Simulation summary

## GeSi2N4 (Pm), +3% biaxial strain in the (001) plane
HSE06@PBE results
computed direct band gap: 4.993 eV